First-principles data

r2SCAN+rVV10 gives Rb2NiBr6 (Fm-3m) an E_f of -1.06 eV/atom. r²SCAN gives tetragonal AgTlS (P4/nmm, #129) an E_f of -0.28 eV/atom. In experiments on AgTlS (phase not stated), the formation enthalpy is -72.9 kJ/mol (298 K, EMF). r²SCAN gives hexagonal PtLaP (P6_3/mmc, #194) an E_f of -1.55 eV/atom. r2SCAN+rVV10 gives orthorhombic Zn(OH)2·H2O (Pna2_1, #33) an E_f of -1.19 eV/atom. HSE gives cubic BiBaO3 (Pm-3m, #221) an E_f of -1.74 eV/atom. GGA-PBE predicts that tetragonal GdBa2KS4 (I-42m, #121) has an E_f of -1.77 eV/atom. r2SCAN+rVV10 gives NaTlSi2O4(OH)4 (P1) an E_f of -1.82 eV/atom. GGA-PBE gives Ba2LuUO6 (P21/c) an E_f of -3.25 eV/atom. HSE gives trigonal Tl2CsF3 (P-3m1, #164) an E_f of -2.02 eV/atom. r2SCAN+U gives Cs7Ni2Cl11 (C2/m) an E_f of -1.86 eV/atom. r²SCAN predicts that ScIr4Zn3 (Im-3m) has an E_f of -0.43 eV/atom. r²SCAN predicts that MnThF6 (Cmmm) has an E_f of -3.80 eV/atom.